Calculated properties

Crystal; Space group; Functional; Volume [Å³/atom]
tetragonal KSrNbVO6; I4122; r2SCAN; 12.1